compound, space group, functional, result
Al3AsBi2, P3m1, PET-OMat-S (machine-learned potential), enthalpy of formation -0.03 eV per atom
ZnHgS2, P-6m2, LDA, lowest optical-branch frequency at the BZ center (negative for an imaginary mode) -170.0 1/cm